DFT results

Within DFT (PBEsol), Sc2GaAlO6 (P-6m2, hexagonal) ([0001] axis strained by +1.6%, remaining dimensions unchanged) is found to have a mean distance to the nearest neighbour of 1.953 Å, a shortest distance from Ga to its first shell of neighbours of 1.879 Å and a longest distance from Ga to its first shell of neighbours of 1.994 Å. SnGe9 (Imm2, orthorhombic) (-3% biaxial (100) strain at constant perpendicular cell length) was studied in DFT (r2SCAN), where its mean distance to the nearest neighbour equals 2.416 Å, its shortest distance from Sn to its first shell of neighbours equals 2.553 Å and its longest distance from Sn to its first shell of neighbours equals 2.572 Å. BaTiO2 (R3m, rhombohedral) (in the unit cell of BaHfO2) was studied in DFT (PBE), where its mean distance to the nearest neighbour equals 2.117 Å and its mean distance from the Ti site to its 4 nearest neighbours equals 2.068 Å. Within DFT (r2SCAN), KNaNiF4 (Fmm2, orthorhombic) (-1.5% biaxial (001) strain at constant perpendicular cell length) is found to have a mean distance to the nearest neighbour of 2.091 Å, a shortest distance from K to its first shell of neighbours of 2.431 Å and a longest distance from K to its first shell of neighbours of 2.757 Å. Within DFT (PBEsol), ScZrPt4 (F-43m) (on the lattice of ScZrIr4) is found to have a mean distance to the nearest neighbour of 2.740 Å and a mean distance from the Pt site to its 6 nearest neighbours of 2.593 Å. MgCu4Sn (F-43m, cubic) ([110] axis strained by +1.5%, remaining dimensions unchanged) was studied in DFT (PBE), where its mean distance to the nearest neighbour equals 2.644 Å, its shortest distance from Cu to its first shell of neighbours equals 2.493 Å and its longest distance from Cu to its first shell of neighbours equals 2.558 Å. A two-dimensional crystal of TiTe2 was studied in DFT (PBEsol), where its mean distance to the nearest neighbour equals 2.743 Å, its height between the outermost atoms equals 3.507 Å, its lattice constant a equals 3.653 Å and its mean distance from the Te site to its 3 nearest neighbours equals 2.743 Å. Within DFT (PBE), FePdB (Cm, monoclinic) (in the unit cell of FeNiB) is found to have a mean distance to the nearest neighbour of 2.060 Å and a mean distance from the Pd site to its 15 nearest neighbours of 2.496 Å. Within PBE+D3(BJ), Se (P3_121, trigonal) (+2% biaxial (0001) strain at constant perpendicular cell length) is found to have a mean distance to the nearest neighbour of 2.436 Å, a shortest distance from Se to its first shell of neighbours of 2.436 Å and a longest distance from Se to its first shell of neighbours of 2.436 Å. Within DFT (r2SCAN), Nb3TaO8 (C222, orthorhombic) (+2% biaxial (100) strain at constant perpendicular cell length) is found to have a mean distance to the nearest neighbour of 1.996 Å, a shortest distance from Nb to its first shell of neighbours of 1.959 Å and a longest distance from Nb to its first shell of neighbours of 2.256 Å. Within DFT (PBEsol), CsPbBr2I (Amm2) (+3% uniaxial strain along [100], other dimensions held) is found to have a mean distance to the nearest neighbour of 3.146 Å, a shortest distance from I to its first shell of neighbours of 3.133 Å and a longest distance from I to its first shell of neighbours of 3.178 Å. BaCd2As2 (P-3m1) (on the lattice of BaCd2Sb2) was studied in DFT (PBEsol), where its mean distance to the nearest neighbour equals 2.985 Å and its mean distance from the As site to its 4 nearest neighbours equals 2.868 Å.